Simulation summary

interstitial H near the interface of Al2O3 on Si(001), 1.0 Å into the amorphous Al2O3 from interface 2, the lower (001) face of Si against Al2O3, bonded to 1 O at charge +1, bonded to 1 Si at charge -1 by HSE06 hybrid DFT (remark: one site in one model; shallow levels aren't counted; its depth differs with its charge) -> stable charge state at the Si VBM 1 e, charge state of lowest formation energy at the Si conduction band minimum -1 e
B on Si's site near the interface of SiO2 on Si(001) (model 2), within non-crystalline SiO2, 0.6 Å from interface no. 1 by TASK (remark: one site in one model; shallow levels aren't counted) -> stable charge state at the Si VBM 1 e, charge state of lowest formation energy at the Si conduction band minimum -1 e
S-treated OSi2≡Si dangling bond near the interface of the HfO2/SiO2 bilayer on Si(001), 0.5 Å deep in Si, interface 4, bottom Si(001)/SiO2 interface by HSE06 hybrid DFT (remark: one site in one model; shallow levels aren't counted; a lower structure may be missing; the passivant also bonds to other atoms; its rebonding leaves an atom further out short of a bond; its depth differs with its charge) -> stable charge state at the Si VBM 1 e, charge state of lowest formation energy at the Si conduction band minimum -1 e